r2SCAN gives Mn2Co3Al (No. 164) (elements: metals) an energy of the cheapest swap of two unlike atoms of 0.05 eV.